DFT results

* LuScB2O6 (space group R-3): PBEsol orientationally averaged effective hole mass (harmonic average) 1.397 m₀